At the HISS level, oxygen-vacancy–nitrogen complex near the interface of an amorphous HfO₂ film on amorphous InGaZn₄O₇ (2.7 Å deep in a-InGaZn₄O₇, measured from interface 1) (remark: one site in one model; includes a wider rearrangement of the stack; a lower state of another sort isn't counted; a lower structure may be missing; the passivant doesn't stay bonded at the defect; an unsure charge correction; its depth differs with its charge; not checked against measurements) shows a defect passivation energy, N₂ molecule reference, mid-gap Fermi level of amorphous InGaZn₄O₇ (negative = energy released) of -0.69 eV and a DFT reaction energy of NH₃ passivation with 3/2 H₂ by-product, E_F at mid-gap in amorphous InGaZn₄O₇ (negative values exothermic) of 0.53 eV.

According to HISS, an O vacancy with added N near the interface of amorphous Al2O3 on amorphous InGa3Zn2O8 (0.8 Å into the amorphous InGa3Zn2O8 from interface 2) (remark: one site in one model; a lower structure may be missing; the passivant doesn't stay bonded at the defect; includes a wider rearrangement of the stack; an unsure charge correction; not checked against measurements) has a defect passivation energy, N₂ molecule reference, mid-gap Fermi level of amorphous InGa₃Zn₂O₈ (negative = energy released) of 1.29 eV and a DFT reaction energy of NH₃ passivation with 3/2 H₂ by-product, E_F at mid-gap in amorphous InGa₃Zn₂O₈ (negative values exothermic) of 2.51 eV.

According to r2SCAN, an O vacancy with added N near the interface of monoclinic HfO₂(001) on amorphous SiO₂ (5.9 Å from interface 1, on the monoclinic HfO₂ side) (remark: one site in one model; not checked against measurements) has a passivation reaction energy (negative if exothermic) exchanging atoms with N2 molecules (Fermi level at mid-gap of monoclinic HfO2) of -0.77 eV and a passivation reaction energy (negative if exothermic) from NH3, releasing 3/2 H2 (Fermi level at mid-gap of monoclinic HfO2) of 0.22 eV.

At the HSE06+D3(BJ) level, a Se vacancy with added N near the interface of amorphous Al2O3 on monolayer WSe2 (1.6 Å into the monolayer WSe2 from interface 1) (remark: one site in one model; includes a wider rearrangement of the stack; not checked against measurements) shows a passivation reaction energy (negative = exothermic) with N₂ molecules as the reservoir, E_F at mid-gap of monolayer WSe₂ of -2.14 eV and a passivation reaction energy (negative if exothermic) from NH3, releasing 3/2 H2 (Fermi level at mid-gap of monolayer WSe2) of -1.02 eV.

According to r2SCAN, an O vacancy with added N near the interface of Al2O3 on Ga-terminated GaAs(001) (0.1 Å into the amorphous Al2O3 from interface 1, the upper cation-terminated (001) face of GaAs against Al2O3) (remark: one site in one model; includes a wider rearrangement of the stack; a lower structure may be missing; not checked against measurements) has a passivation energy referenced to molecular N₂ (negative = exothermic, E_F at mid-gap of GaAs) of 0.29 eV and a reaction energy for defect + NH₃ → passivated defect + 3/2 H₂ (negative if exothermic), Fermi level at midgap of GaAs of 1.28 eV.